Calculated properties

compound  case  functional  remark  result
amorphous InGaZnO4 of low density (5.24 g/cm³)  In atom (bonded to 5 O; 2.68 Å from the defect) at interstitial H (charge -1; as a hydroxyl; nearest metals Zn at 2.5 Å, Ga at 2.5 Å, In at 2.6 Å, In at 2.7 Å and Zn at 3.0 Å)  LAK on r2SCAN geometries  such values missed their lab check, which had only other elements; a learned potential made the glass; metals trap two of the electrons, and in HSE06 such forms are almost never as stable as charge +1; includes a lasting rearrangement of the glass  ¹¹⁵In NMR quadrupolar coupling parameter C_Q -284 MHz
amorphous InGaZnO_x (In/Ga/Zn molar ratio 3/1/2)  In atom (bonded to 5 O at 2.09 to 2.27 Å), defect-free, quenched sample 1  r2SCAN  such values missed their lab check, which had only other elements; a learned potential made the glass  ¹¹⁵In NMR quadrupolar coupling parameter C_Q 254 MHz; quadrupolar asymmetry 0.74